Simulation summary

Q: What does rev-vdW-DF2 give for an adlayer of atomic Zn on Co(0001) (0.85 nm² cell)?
A: The work function at an adsorbate density of 16.5 nm⁻² is 4.77 eV, the average net Bader charge on each adsorbate at 16.5 nm^-2 is 0.05 e, the work function at an adsorbate density of 18.8 nm⁻² is 4.76 eV and the average net Bader charge on each adsorbate at 18.8 nm^-2 is 0.04 e.

Q: What does HSE06 ΔSCF on r2SCAN+rVV10 geometries give for a Mg atom (bonded to 7 C, and to 2 N of the surface) of intact adsorbed MgCp2 on NH2/H-terminated Si(100)-(2×1) (one of each per dimer, all NH2 on the same side of the dimer row) (adsorbed at an areal density of 0.85/nm²) (remark: not checked against measurements; partly dissociated, with a bond stretched by over 18%)?
A: The core-level Mg 2p3/2 binding-energy shift (relative to Mg bonded to 10 C in gaseous MgCp2) is -2.21 eV.

Q: What does r2SCAN+rVV10 give for a free-standing α-Ga2O3(10-10) thin film (corundum, R-3c, 7 cation layers) (indices in the a, b, c = 5.0, 5.0, 13.4 Å setting, adsorbate-free) (remark: not checked against measurements)?
A: The average net cation charge from Bader analysis in cation layer 1 from the surface, mean of both surfaces is 1.87 e, the average net cation charge from Bader analysis in cation layer 2 from the surface, mean of both surfaces is 1.95 e, the average net cation charge from Bader analysis in cation layer 3 from the surface, mean of both surfaces is 1.97 e and the average net cation charge from Bader analysis in cation layer 4 from the surface, mean of both surfaces is 1.97 e.

Q: What does RPBE ΔSCF on r2SCAN+rVV10 geometries give for a surface W atom (bonded to 10 W, and to C of the adsorbate; 0.1 Å above the adsorbate-free surface's top heavy atom; one of 2 alike) beside the adsorbed product of the step CoCp(CO)2 → Co(C5H5)(CO)* + CO* on bare (110)-oriented tungsten surface (adsorbed at an areal density of 0.88/nm²) (remark: its lab check passed, but had no case like this; the product may have lower forms)?
A: The W 4f7/2 binding energy (referenced to the Fermi level, calibrated to one measured line) is 31.20 eV and the EB(W 4f7/2) − EB(substrate W 4f7/2) is -0.19 eV.